r2SCAN+rVV10 gives AgSb2F12 (space group P-1) (remark: the magnetic order is undecided) a net spin moment of 0.0 μ_B/atom.

r2SCAN+rVV10 predicts that Rb3As7 (space group Cc) has a formation energy per atom of -0.4 eV atom⁻¹.

r2SCAN predicts that tetragonal MnCoGe (space group P4/nmm) has a cell volume per atom of 14 Å^3/atom.

r2SCAN gives hexagonal cobalt(II) sulfide a formation energy per atom of -0.4 eV atom⁻¹. Experimentally, CoS (P63/mmc) has a formation enthalpy of -0.446 eV/atom (298 K).

HSE06 gives monoclinic RaPtI₆ (space group C2/c) a calculated direct band gap of 1.55 eV.

the RPA on formation and cohesion (on PBEsol's orbitals) predicts that KLiGeF6 (space group P312) has a cohesive energy in the random-phase approximation of 3.93 eV atom⁻¹ and an ACFDT-RPA formation energy of -2.87 eV atom⁻¹.

r2SCAN+U+rVV10 predicts that V2MoI6 (space group P-31m) has a density ρ of 5.43 g cm⁻³.

r2SCAN+U gives orthorhombic beryllium ferrite (space group Pnma) an elastic shear modulus of 105.6 GPa and a Young's modulus (Y) of 270 GPa.

r2SCAN+U gives monoclinic calcium chromite (space group P2/c) a density ρ of 4.22 g cm⁻³. In experiments on CaCr2O4 (phase not stated), the density is 4.8 g/cm³ (pycnometry).

r2SCAN gives NaTm(SO4)2 (space group P21/m) a formation energy per atom of -2.3 eV atom⁻¹.

r2SCAN0 gives cubic Rb₂TlScF₆ (space group F4̄3m) a cell volume per atom of 20 Å^3/atom.

r2SCAN+rVV10 predicts that Co2Mn2TeSe3 (space group P-3m1) (remark: the magnetic order is undecided) has a net spin moment of 1.2 μ_B/atom.

r2SCAN predicts that tetragonal Ba₂Mg₄PtZn₃ (space group P4mm) has a net spin moment of 0.0 μ_B/atom.

r2SCAN predicts that ScAl3O6 (space group R3) has an elastic shear modulus of 127 GPa and a Young's modulus (Y) of 322 GPa.

r2SCAN+U gives trigonal Mn₂TeO₆ (space group P312) a largest atom-resolved magnetic moment of 4.29 Bohr magnetons, a magnetic polarization J of 0.92 T and an energy advantage of parallel spin alignment over the best alternative arrangement of 9 meV per magnetic atom.

an optimally tuned hybrid (PBE-based) gives orthorhombic potassium beryllium phosphate (space group Pna2₁) a calculated band gap indirectness (E_dir − E_g) from the optimally tuned hybrid of 0.00 eV, an optimally tuned short-range exact-exchange fraction of 37.2 % and a spread of the Wannier function used for tuning of 1.53 Å².

r2SCAN predicts that LiNi3 (space group P63/mmc) has a net spin moment of 0.5 μ_B/atom.

r2SCAN predicts that monoclinic Ba₂MnSiN₅ (space group Cc) has a formation energy per atom of -0.7 eV atom⁻¹.

a fit to the RPA's screening (on r2SCAN's bands) gives triclinic Mg₅TeSe₃S (space group P1) a screening wave vector of 1.14 Å⁻¹.

r2SCAN+rVV10 gives orthorhombic GaSeBr (space group Pmn2₁) a density ρ of 4.63 g cm⁻³, a decomposition energy ΔE_d (compound minus competing phases) of -38 meV per atom and a cohesive energy E_c of 3.23 eV atom⁻¹. In the lab, GaSeBr (phase not stated) shows a density of 3.96 g/cm³.

HSE06, on the structure from r2SCAN+U, of the electrons alone, at long wavelengths gives rhombohedral TlFeF₆ (space group R3̄) a n (HSE06) of 1.612 and a HSE06 birefringence of 0.036.

r2SCAN gives Gd2AgAu2 (space group I4mm) a density ρ of 12.10 g cm⁻³, a decomposition energy ΔE_d (compound minus competing phases) of 54 meV per atom, a cohesive energy E_c of 4.22 eV atom⁻¹ and a total density of states (TDOS) at E_F of 0.50 per eV per atom.

r2SCAN gives orthorhombic CsNb₂O₄ (space group Pmc2₁) a cell volume per atom of 16 Å^3/atom.

r2SCAN gives tetragonal LiMnPdF₆ (space group P4₂nm) a net spin moment of 0.0 μ_B/atom.

r2SCAN predicts that tetragonal Cs₄Al₃F₁₃ (space group P4/mmm) has a density ρ of 4.48 g cm⁻³, a decomposition energy ΔE_d (compound minus competing phases) of 39 meV per atom and a cohesive energy E_c of 4.80 eV atom⁻¹.

r2SCAN predicts that AgMnCl3 (space group Cmcm) has a cell volume per atom of 21 Å^3/atom.

HSE06 predicts that monoclinic Li₄VO₄F (space group P2₁) has a calculated direct band gap of 5.88 eV.

HSE06 predicts that CuGaSe2 (space group Pmc21) has a net spin moment of 0.0 μ_B/atom.

r2SCAN+rVV10 predicts that AgBiSnSe3 (space group C2/m) has a cell volume per atom of 25 Å^3/atom.

LDA against the same structure predicts that rhombohedral indium hydroxide (space group R3c) (compare: structure) has a LDA energy relative to the lower-energy structure reported for its trial of 77 meV per atom.

r2SCAN gives tetragonal uranium diarsenide (space group P4/nmm) a formation energy per atom of -0.9 eV atom⁻¹. Measurements on it find a formation enthalpy of -252 kJ/mol (298 K).

r2SCAN+rVV10 predicts that tetragonal Cs₂CdBr₂Cl₂ (space group I4/mmm) has a calculated direct band gap of 3.61 eV.